Computed values

Q: What does transition-state theory on RPBE//r2SCAN+rVV10 give for the etch step (*Si)2SiF2 + H2O(g) → (*Si)SiF2(OH) + *SiH (H2O breaking the Si-Si back bond; once the site has reacted with 1 HF) on H-terminated Si(111) with one H per top-layer Si atom (1.15 nm² supercell) (remark: r2SCAN+rVV10 missed its lab check on barriers)?
A: The log10 of the reaction rate per free site (s⁻¹) from the gas at 1 Torr and 25 °C is -21.4, the log10 of the reaction rate per free site (s⁻¹) from the gas at 1 Torr and 250 °C is -11.3 and the log10 of the reaction rate per free site (s⁻¹) from the gas at 1 Torr and 600 °C is -5.7.